Computed values

At the HSE06 level, Ta<sub>Be</sub> in wurtzite BeO in P6<sub>3</sub>mc, No. 186 shows a highest stable charge of 3 e and a lowest stable charge of -4 e.

According to HSE06, Ir<sub>W</sub> in 2H-WSe<sub>2</sub> has a highest stable charge of 1 e and a lowest stable charge of -1 e.

According to DD-RSH-CAM, Sb<sub>Zr</sub> in polar orthorhombic ZrO<sub>2</sub> (remark: this method missed its lab check) has a highest stable charge of 1 e and a lowest stable charge of -1 e.

According to DD-RSH-CAM, Y<sub>Si</sub> in zincblende Ge<sub>0.5</sub>Si<sub>0.5</sub> (remark: this method missed its lab check) has a highest stable charge of 1 e and a lowest stable charge of -1 e.

At the HSE06 level, Ag<sub>i</sub> in cubic InAs in F-43m, No. 216 (remark: a lower state may be missing; this method missed its lab check) shows a highest stable charge of 1 e and a lowest stable charge of 0.00 e.

At the r²SCAN with HSE06 band edges level, P on Si's site in 4H-SiC in P63mc (on the 2a site with 4 C neighbours at a mean 1.88 Å) (remark: this method missed its lab check) shows a highest stable charge of 1 e and a lowest stable charge of 0.00 e.

At the HSE06 level, Er<sub>Zn</sub> in inverse spinel Zn<sub>2</sub>SnO<sub>4</sub> in P4<sub>1</sub>22, No. 91 (substitutional on Wyckoff letter c (multiplicity 4), oxygen coordination number 4, mean neighbour distance 1.99 Å) (remark: a further charge may be stable; this method missed its lab check) shows a highest stable charge of 1 e and a lowest stable charge of 0.00 e.

According to HSE06, Co<sub>W</sub> in 2H-WS<sub>2</sub> (remark: this method missed its lab check) has a highest stable charge of 0.00 e and a lowest stable charge of -2 e.

According to DD-RSH-CAM, As<sub>Al</sub> in YAG (Y<sub>3</sub>Al<sub>5</sub>O<sub>12</sub>) in Ia-3d, No. 230 (site 16a, first coordination shell 6 × O, average site–O distance 1.92 Å) (remark: a further charge may be stable) has a highest stable charge of 2 e and a lowest stable charge of 0.00 e.

At the r²SCAN with HSE06 band edges level, Zr<sub>Ca</sub> in cubic CaF<sub>2</sub> (remark: a further charge may be stable) shows a highest stable charge of 2 e and a lowest stable charge of 0.00 e.

At the r²SCAN+rVV10 with HSE06 band edges level, P<sub>i</sub> in trigonal Te in P3<sub>1</sub>21, No. 152 (remark: a lower state may be missing; a charge may not be stable; a further charge may be stable; this method missed its lab check) shows a highest stable charge of 3 e.

At the HSE06 level, Ti<sub>i</sub> in CuAu-ordered Ga<sub>0.5</sub>Al<sub>0.5</sub>As (alloy with an ordered atomic arrangement) (remark: a lower state may be missing; a further charge may be stable; this method missed its lab check) shows a highest stable charge of 2 e and a lowest stable charge of 0.00 e.

According to r²SCAN with HSE06 band edges, Br<sub>O</sub> in β-Ga<sub>2</sub>O<sub>3</sub> (Wyckoff position 4i, 3-fold coordinated by Ga, average bond length 1.91 Å) (remark: the carriers may be the host's own; a charge may not be stable; a further charge may be stable; this method missed its lab check) has a highest stable charge of 2 e.

At the r²SCAN with HSE06 band edges level, B on Cu's site in Cu2O in Pn-3m (remark: a further charge may be stable) shows a highest stable charge of 2 e and a lowest stable charge of 0.00 e.

According to HSE06, B<sub>i</sub> in HfO<sub>2</sub> in Pca2<sub>1</sub>, No. 29 (remark: a lower state may be missing; this method missed its lab check) has a highest stable charge of 3 e and a lowest stable charge of -1 e.

At the r²SCAN with HSE06 band edges level, Mo<sub>i</sub> in ferroelectric LiNbO<sub>3</sub> in R3c, No. 161 (remark: a lower state may be missing; a further charge may be stable; the guest may have taken a host atom's site) shows a highest stable charge of 6 e.